Simulation summary

## orthorhombic HgLa2Mg4Zn3 (#38)
PET-OMat-S (machine-learned potential) results
remark: doubtful: the cell and its end members may not have kept one structure
energy of mixing from Mg2LaZn2 and Mg2LaHg2 in the I4/mmm structure: 2.194 meV/atom